Calculated properties

AgPt (P4/nmm), (110) slab, 7.9 Å slab
functional: r²SCAN
work function: 4.83 eV

CrInS3, sulfur-site antimony (SbS) (next to 1 Cr and 2 In) in a sheet, 1 of 12 replaced
functional: MS0
remark: doubtful
work function: 5.71 eV